{"formula": "MgMoN2", "sg": "P63/mmc", "case": "+0.8% uniaxial strain along [11-20]", "xc": "DFT-PBEsol", "lowest optical phonon at the zone centre (negative if imaginary) [cm⁻¹]": 120.2, "mean lattice thermal conductivity at 300 K [W/(m K)]": 53.89, "lattice thermal conductivity across the c axis at 300 K [W/(m K)]": 66.89, "lattice thermal conductivity along the c axis at 300 K [W/(m K)]": 27.89, "mean lattice thermal conductivity at 300 K with a single isotope of each element [W/(m K)]": 65.88}